Computed values

When adsorbed CHC on Ir(111) with preadsorbed N at 3.9 atoms/nm² (1.03 nm² of surface per periodic cell) is calculated with r²SCAN+rVV10//rev-vdW-DF2 (remark: the same calculation in rev-vdW-DF2 missed its lab check on clean surfaces), the formation energy referenced to gas-phase CH4 and H2 is 3.19 eV and the adsorption energy penalty vs. the clean surface (positive = weaker binding) is 0.58 eV.